SrP3 (C2/m, #12) | ensemble Monte Carlo (on r²SCAN's valleys corrected by HSE06) | electron vd at 100 kV/cm, 600 K: 0.58 10⁷ cm/s